| compound | symmetry | case | functional | remark | result |
|---|---|---|---|---|---|
| Bi<sub>4</sub>GeSe<sub>7</sub> | P-3m1, no. 164 | electrons in the conduction band | HSE06 + spin-orbit coupling | - | S at carrier concentration 1e+18 cm⁻³ and T = 600 K -198 μV K⁻¹; S at carrier concentration 1e+19 cm⁻³ and T = 600 K -184 μV K⁻¹; S at carrier concentration 1e+20 cm⁻³ and T = 600 K -73 μV K⁻¹ |
| BiScTe3 | R3m | holes | HSE06 + spin-orbit coupling | - | S at carrier concentration 1e+18 cm⁻³ and T = 600 K 15 μV K⁻¹; S at carrier concentration 1e+19 cm⁻³ and T = 600 K 89 μV K⁻¹; S at carrier concentration 1e+20 cm⁻³ and T = 600 K 122 μV K⁻¹ |
| Ag<sub>3</sub>S<sub>4</sub>V | Pmn2<sub>1</sub>, no. 31 | p-type carriers | HSE06 + spin-orbit coupling | - | S at carrier concentration 1e+18 cm⁻³ and T = 600 K 596 μV K⁻¹; S at carrier concentration 1e+19 cm⁻³ and T = 600 K 400 μV K⁻¹; S at carrier concentration 1e+20 cm⁻³ and T = 600 K 214 μV K⁻¹; S at carrier concentration 1e+21 cm⁻³ and T = 600 K 71 μV K⁻¹ |
| Bi<sub>2</sub>Se<sub>4</sub>Sn | R-3m, no. 166 | p-type carriers | HSE06 + spin-orbit coupling | - | S at carrier concentration 1e+18 cm⁻³ and T = 600 K 57 μV K⁻¹; S at carrier concentration 1e+19 cm⁻³ and T = 600 K 341 μV K⁻¹; S at carrier concentration 1e+20 cm⁻³ and T = 600 K 290 μV K⁻¹; S at carrier concentration 1e+21 cm⁻³ and T = 600 K 124 μV K⁻¹ |
| La<sub>2</sub>O<sub>7</sub>SbSc | Imma, no. 74 | p-type carriers | HSE06 + spin-orbit coupling | - | S at carrier concentration 1e+18 cm⁻³ and T = 600 K 683 μV K⁻¹; S at carrier concentration 1e+19 cm⁻³ and T = 600 K 485 μV K⁻¹; S at carrier concentration 1e+20 cm⁻³ and T = 600 K 293 μV K⁻¹; S at carrier concentration 1e+21 cm⁻³ and T = 600 K 131 μV K⁻¹ |
| O<sub>2</sub>Pb | Pnma, no. 62 | electrons in the conduction band | r2SCAN + spin-orbit coupling | The undoped crystal's own electrons and holes change the coefficient by 10 μV/K or more up to 10¹⁹ per cm³ at 300 K, up to 10¹⁹ at 600 K and up to 10²⁰ at 900 K, and the second set's often at heavier doping and lower temperature too. Those values hang on the overlap, and on giving electrons and holes the same relaxation time. r2SCAN can close a real gap. HSE06 gives these bands a gap of 0.50 eV | S at carrier concentration 1e+18 cm⁻³ and T = 600 K -52 μV K⁻¹; S at carrier concentration 1e+19 cm⁻³ and T = 600 K -54 μV K⁻¹; S at carrier concentration 1e+20 cm⁻³ and T = 600 K -47 μV K⁻¹ |
| ordered InSe<sub>0.25</sub>S<sub>0.75</sub> | Pmn2<sub>1</sub>, no. 31 | p-type carriers | HSE06 + spin-orbit coupling | - | S at carrier concentration 1e+18 cm⁻³ and T = 600 K 708 μV K⁻¹; S at carrier concentration 1e+19 cm⁻³ and T = 600 K 509 μV K⁻¹; S at carrier concentration 1e+20 cm⁻³ and T = 600 K 313 μV K⁻¹; S at carrier concentration 1e+21 cm⁻³ and T = 600 K 126 μV K⁻¹ |
| BaGe<sub>2</sub>Mg<sub>2</sub> | I4/mmm, no. 139 | p-type carriers | r2SCAN + spin-orbit coupling | The undoped crystal's own electrons and holes change the coefficient by 10 μV/K or more up to 10²⁰ per cm³ at 300 K, up to 10²¹ at 600 K and up to 10²¹ at 900 K, and the second set's often at heavier doping and lower temperature too. Those values, of which some even have their sign reversed, hang on the overlap, and on giving electrons and holes the same relaxation time. r2SCAN can close a real gap. HSE06 gives these bands no gap | S at carrier concentration 1e+18 cm⁻³ and T = 600 K -13 μV K⁻¹; S at carrier concentration 1e+19 cm⁻³ and T = 600 K -13 μV K⁻¹; S at carrier concentration 1e+20 cm⁻³ and T = 600 K -8 μV K⁻¹; S at carrier concentration 1e+21 cm⁻³ and T = 600 K 21 μV K⁻¹ |